- tetragonal Mg1 Se2 Zn1 (P-4m2), B interstitial defect (B_i), an ordered alloy: HSE06 distance from the B atom to its nearest neighbour, Se (charge +3) 2.10 Å, distance from the B atom to its nearest neighbour, Zn (charge +1) 1.95 Å, distance from the B atom to its nearest neighbour, Se (charge 0) 1.88 Å, distance from the B atom to its nearest neighbour, Se (charge -1) 1.95 Å